DFT-LDA predicts that the neutral Se_P defect in a sheet of P1 S2 Se1 Zn1 (30 atoms per supercell) (remark: doubtful: the cell, or its vacuum, may be too small for this result) has a work function of 5.37 eV. rVV10 gives Sn2Se3 in R-3m (remark: without LO-TO splitting) an ω_max(Γ) of 186 1/cm. HSE06 hybrid DFT gives B2 Pt6 Y1 in P3̄1m a D(E) averaged from about 0.4 eV below to about 0.4 eV above EF of 0.255 states/eV per atom. rVV10 predicts that SnGeS2Se2 in P222 has a formation energy from the elements of -0.27 eV/atom. HSEsol predicts that O substituting for S in AuGaS2 in R-3m (1 in 14) has a computed largest eigenvalue gap in the neighborhood of the Fermi level of 1.452 eV and a computed HOMO-LUMO energy gap ΔEHL of 1.452 eV. r2SCAN meta-GGA predicts that the As_S defect in a sheet of S1 Te1 W1 (on 1 of 12 sublattice sites) has a lattice constant a of 3.373 Å, a lattice parameter b of 5.815 Å, a height difference Δz between the highest and lowest atoms of 3.663 Å, an average nearest-neighbor distance at the 3-coordinate dopant site of 2.570 Å and a ΔA_atom/A_atom of 0.427 %. DFT (PBEsol) predicts that Fe1 P1 Ta1 in Pnma has a formation energy from the elements of -0.96 eV/atom. r2SCAN meta-GGA predicts that MnCo3B2 in Fmm2 has a D(E) averaged from about 0.4 eV below to about 0.4 eV above EF of 0.555 states/eV per atom, a spin polarization P close to the Fermi level of -21.69 % and a maximum local spin moment of 2.916 Bohr magnetons. HSE06 hybrid DFT gives the (001) surface of ZrCrB in P4/nmm (13.4 Å film) a computed E_gap of 0.00 eV. MACE-MPA-0+D3(BJ) (machine-learned potential) predicts that Hf1 N2 O1 Zr1 in I4mm has a mixing enthalpy with respect to I4/mmm Hf₂N₂O and I4/mmm Zr₂N₂O of -8.822 meV atom⁻¹. HSE06 hybrid DFT gives the Au_Co defect in Co1 Ta2 in I4/mcm (on 1 of 8 sublattice sites) a substitutional energy of 0.29 eV. r2SCAN meta-GGA predicts that Ga2 Rh2 Sr1 (100) in I4/mmm (8.6 Å thin film) has a D(E) averaged from about 0.2 eV below to about 0.2 eV above EF of 0.381 states/eV per atom. DFT (PBEsol) predicts that the Al_In defect in In3 Se4 in P4̄3m (16.7% Al-doped) has an average nearest-neighbor distance at the 4-coordinate dopant site of 2.409 Å and a volume change per atom of -6.805 %. HSEsol predicts that the Ag_Pd defect (site 3 of 7) in Fe3 Pd13 in Amm2 (on 1 of 26 sublattice sites) (remark: doubtful) has a total spin moment per cell of 27.95 Bohr magnetons. DFT (PBEsol) gives S5 Se1 Zn6 (101̄0) in P31m (11.4 Å thin film) a CBM depth below vacuum of 3.62 eV. r2SCAN meta-GGA predicts that Ag1 Al4 Ni1 Sr2 in Pm has a lattice constant a of 4.188 Å, a lattice parameter b of 7.380 Å, a length of lattice vector c of 6.146 Å, a density ρ of 4.181 g/cm3, a ⟨dNN⟩ of 2.644 Å and a mean bond length at the Ag site for 6-fold coordination of 2.639 Å.